HSE06 on r²SCAN geometries gives an In atom (bonded to 5 O; 3.78 Å from the defect) at interstitial H (charge -1; as H on metal; nearest metals In at 1.7 Å, Zn at 3.0 Å, Ga at 3.2 Å, Zn at 3.4 Å and Zn at 3.5 Å) in amorphous InGaZnO4 (cooled at 270 K/ps) (remark: such values missed their lab check, which had only other elements; a learned potential made the glass; usually not the lowest form at this charge) a C_Q (e²qQ/h) of ¹¹⁵In of -247 MHz.